{"formula": "Nd7ThRu8O24", "sg": "Pm", "case": "(012) surface", "xc": "r2SCAN meta-GGA", "surface energy σ [J/m^2]": 1.61}
{"formula": "CrSn₆Ge₆Te₁₃", "sg": "R3", "xc": "r2SCAN meta-GGA", "net magnetic moment μ [μB/atom]": 0.15}
{"formula": "Ni₆GeSe₂", "sg": "P-62m", "xc": "HSE06 hybrid DFT", "D_calc [g cm⁻³]": 7.94}
{"formula": "KTaN2", "sg": "P4/nmm", "case": "(001) surface", "xc": "r²SCAN+rVV10", "surface energy σ [J/m^2]": 0.34}
{"formula": "ThHfO₄", "sg": "C2/c", "xc": "r2SCAN meta-GGA", "ε(0)": 20.5}
{"formula": "ZrCu₂Si₂", "sg": "I4/mmm", "xc": "r2SCAN meta-GGA", "net magnetic moment μ [μB/atom]": 0.00}
{"formula": "iron(II) nitrate (Fe(NO₃)₂)", "sg": "Pbca", "case": "(111)-oriented surface", "xc": "r²SCAN+U+rVV10", "ionisation energy [eV]": 6.87}
{"formula": "CaV₃O₈", "sg": "C2/m", "xc": "HSE06 hybrid DFT", "mean atomic volume [Å3/atom]": 13.4}
{"formula": "Mg₂MnN₂", "sg": "I4/mmm", "xc": "r²SCAN+rVV10", "D_calc [g cm⁻³]": 3.73, "formation energy with respect to competing phases [meV/atom]": 163, "cohesive energy [eV/atom]": 4.04}
{"formula": "LiZr₂TaN₄", "sg": "P4/mmm", "xc": "r2SCAN meta-GGA", "incompressibility [GPa]": 267}
{"formula": "Si₃(BO₃)₄", "sg": "I-43d", "xc": "r2SCAN meta-GGA", "elastic shear modulus [GPa]": 13, "modulus of elasticity in tension [GPa]": 33}
{"formula": "CaCu₃Al₂ (001)", "sg": "Cmmm", "xc": "RPBE", "remark": "on the CuAl2 side of (001), next to Al, Ca and Cu", "N₂ dissociation TS energy (RPBE) [eV]": 1.45, "RPBE dissociative adsorption energy of N₂ (adjacent fragments) [eV]": -1.11}
{"formula": "LiBaLaTeO₆", "sg": "R3", "xc": "r2SCAN meta-GGA", "net magnetic moment μ [μB/atom]": 0.00}
{"formula": "Cs₂HfO₃", "sg": "Cmce", "xc": "HSE06 hybrid DFT", "computed E_g^dir [eV]": 4.78, "D_calc [g cm⁻³]": 5.40, "formation energy with respect to competing phases [meV/atom]": 59}
{"formula": "BaLa12Sn2MoO24", "sg": "P-1", "xc": "r2SCAN meta-GGA", "elastic shear modulus [GPa]": 37, "modulus of elasticity in tension [GPa]": 101}
{"formula": "Ra₂P₂S₆", "sg": "P-1", "xc": "HSE06 hybrid DFT", "computed E_g^dir [eV]": 3.86}
{"formula": "Ba3AgCdS3F3", "sg": "C222", "xc": "G₀W₀@r²SCAN (with r²SCAN's spin-orbit coupling added)", "computed G0W0+SOC direct band gap [eV]": 3.55, "computed G₀W₀+SOC gap difference E_g(direct) − E_g(fundamental) [eV]": 0.00}
{"formula": "Bi₂TeO₆", "sg": "P2₁2₁2₁", "xc": "HSEsol", "ΔE_f [eV/atom]": -1.18}
{"formula": "KHTe₂O₆F₂", "sg": "P1", "xc": "derived from HSE06, and from the study of self-trapping (r²SCAN+rVV10, with the carrier's self-interaction removed), with any spin-orbit correction", "computed separation of the self-trapped hole level from the CBM (any SOC correction included in the gap) [eV]": 1.53}
{"formula": "MoGa₃₁Sn₈Sb₁₆Te₈", "sg": "Cm", "xc": "r²SCAN+rVV10", "remark": "the magnetic order is undecided", "largest atom-resolved magnetic moment [μ_B]": 2.07, "magnetization [T]": 0.02, "ferromagnetic stabilization energy relative to the lowest competing magnetic order [meV per magnetic atom]": 0.0}
{"formula": "Ba₂Mg₂Pd₃Ag₁₂", "sg": "R-3m", "xc": "r²SCAN-L", "D_calc [g cm⁻³]": 8.21, "DOS(E_F) [per eV per atom]": 0.30}
{"formula": "BaLaSc₆Au₈Ge₈", "sg": "P3", "xc": "r2SCAN meta-GGA", "ΔE_f [eV/atom]": -0.76}
{"formula": "Nb₃Cu₂Tl₂", "sg": "P4/mmm", "xc": "r2SCAN meta-GGA", "mean atomic volume [Å3/atom]": 19.2}
{"formula": "TiPd₈", "sg": "I4/mmm", "xc": "r2SCAN meta-GGA", "D_calc [g cm⁻³]": 11.19, "formation energy with respect to competing phases [meV/atom]": -18, "cohesive energy [eV/atom]": 4.52, "DOS(E_F) [per eV per atom]": 0.90}